tetragonal Fr2NbSeBr5 [I4mm], neutral Br antisite on the Nb site (BrNb), 36 atoms/cell by DD-PBE0 (remark: doubtful) -> calculated widest gap near the Fermi level 2.100 eV
Hf2CSb [R-3m], N substituting for C, 1 in 7 by HSE06 -> substitution energy -0.89 eV